C4 Si3 Ti1 in P3m1 ([0001] axis strained by +2.4%, remaining dimensions unchanged) was studied in HSE06, where its calculated band gap equals 1.48 eV.
Within HISS+SOC, Ga1 Pt1 Zr1 in P6<sub>3</sub>/mmc is found to have a calculated band gap of 0.00 eV.
ordered Cd<sub>0.25</sub>Hg<sub>0.25</sub>Zn<sub>0.5</sub>S in P-42m was studied in GLLB-SC, where its calculated band gap equals 1.98 eV.
Within optB88-vdW, ordered Hg<sub>0.25</sub>Zn<sub>0.5</sub>Cd<sub>0.25</sub>Te in Pm is found to have a calculated band gap of 0.32 eV.
Au1 Ni1 Sn1 in P4/nmm (at the lattice parameters of CuNiSn) was studied in HSE06, where its calculated band gap equals 0.00 eV.
Within HSE06, ordered GeS<sub>0.5</sub>Se<sub>0.25</sub>Te<sub>0.25</sub> in Cm (under 1 GPa) is found to have a calculated band gap of 0.47 eV.
La1 O3 Y1 in C2/m was studied in LDA, where its calculated band gap equals 3.89 eV.
TaVSn2 in I4mm was studied in HISS, where its calculated band gap equals 0.00 eV.